Compound  Space group  Case  Functional  Result
NaLiBe2As2  P-3m1  -  DFT (PBEsol)  electron band mass 0.37 m_e
TiRu2Al3  Pm  -  DFT (PBEsol)  polycrystalline longitudinal sound velocity 6.255 km/s; v_t (polycrystal) 3.394 km/s; θ_D from the mean sound velocity 462.1 K
AlB3N4  P-4m2  biaxially strained by +2.4% in the (001) plane  hybrid DFT (HSE06)  theoretical minimum direct band gap 4.622 eV
TiWNiAl  F-43m  -  SCAN  near-Fermi-level density of states (DOS, window half-width ≈ 0.2 eV) 1.199 states/eV per atom; ⟨v_F⟩ 2.303 10⁵ m/s